NaLaCu₂P₂ (No. 164) | r²SCAN | real relative permittivity (n² − k²) at 633 nm 8.7 | dielectric loss factor ε″ at 633 nm wavelength 15
WMoNi2P4 (P-6m2) | r²SCAN | incompressibility 203 GPa
GaRhMoO₆ (No. 102) | r2SCAN shifted to the HSE06 gap | index of refraction at 589 nm for light polarized perpendicular to the c-axis 3.45 | c-axis refractive index at 589 nm 3.44
PbAl₂Se₂S₂ (No. 66) | r2SCAN + SOC | valence-band spin splitting 0.00 meV | valence-band spin-splitting coefficient α 0.00 eV Å | SOC-induced conduction-band spin splitting 0.00 meV | spin-splitting parameter α of the conduction band 0.00 eV Å
BaCr₂Nb₂O₁₁ (No. 5) | r2SCAN+U shifted to the HSE06 gap | calculated optical absorption onset relative to E_g 0.04 eV | threshold energy for direct absorption of 10 per micrometer 2.31 eV | 589 nm absorption coefficient due to k-conserving transitions 0.00 per μm | η_max of an ideal 0.5 μm thick solar cell (direct transitions only) 12.6 %
Mg₄PdSn₃ (No. 123) | r²SCAN | ω_p 7.75 eV | rms Fermi velocity ⟨v_F²⟩^(1/2) 12.2 ×10⁵ m/s | interconnect figure of merit ρλ 10.9 ×10⁻¹⁶ Ω m² | minimum plasma frequency 5.30 eV | largest principal plasma frequency 8.73 eV | resistivity–mean free path product along the best axis 8.90 ×10⁻¹⁶ Ω m²
NbCu₂Zn (No. 123) | r²SCAN | width of the photon-energy range with hyperbolic dispersion 0.00 eV | average interband ε₂ between 800 and 2500 nm 30
C₆H₄O₂N₂ (No. 2) | r2SCAN+rVV10 | d_NN(C–H) 1.08 Å | d_NN(O–N) 1.22 Å | d_NN(C–N) 1.32 Å
La2MgP2 (P4/mbm) | r²SCAN | ω_p 1.64 eV | rms Fermi velocity ⟨v_F²⟩^(1/2) 4.73 ×10⁵ m/s | interconnect figure of merit ρλ 89.4 ×10⁻¹⁶ Ω m² | minimum plasma frequency 1.62 eV | largest principal plasma frequency 1.68 eV | resistivity–mean free path product along the best axis 83.2 ×10⁻¹⁶ Ω m²
K2Cu3ZnF12 (R-3m) | HSE | calculated VBM–CBM gap 0.00 eV
YAu2Ga3 (C2/m) | r²SCAN | electron occupation of the 4d subshell per yttrium atom 2.1 | DOS-weighted average of E − E_F over occupied Y 4d states -2.81 eV | electron occupation of the 5d subshell per gold atom 9.5 | DOS-weighted average of E − E_F over occupied Au 5d states -5.37 eV | electron occupation of the 4s subshell per gallium atom 1.2 | DOS-weighted average of E − E_F over occupied Ga 4s states -6.52 eV
Nb₂Rh₉Cu (No. 123) | r²SCAN | width of the photon-energy range with hyperbolic dispersion 0.00 eV | average interband ε₂ between 800 and 2500 nm 66
Ca₂TiO₄ (No. 62) | r²SCAN | b-axis hole effective mass 1.7 m_e | c-axis hole effective mass 4.2 m_e | effective hole mass parallel to a 35 m_e
Ti₂Ni₅Rh (No. 55) | r²SCAN | distance between nearest nickel atoms 2.51 Å | d_NN(Ti–Ni) 2.51 Å | d_NN(Ti–Rh) 2.55 Å
Th7Rh3 (P63mc) | r²SCAN | volume-normalized absorption cross section of a small nanosphere in water (400–700 nm) 15 μm²/μm³ | volume-normalized absorption cross section of a small nanosphere in water (700–1350 nm) 2.8 μm²/μm³
La₂MnAgC (No. 123) | r²SCAN | average QTAIM atomic volume of La 23.4 Å^3 | average QTAIM atomic volume of Mn 18.9 Å^3 | average QTAIM atomic volume of Ag 31.6 Å^3 | average QTAIM atomic volume of C 15.8 Å^3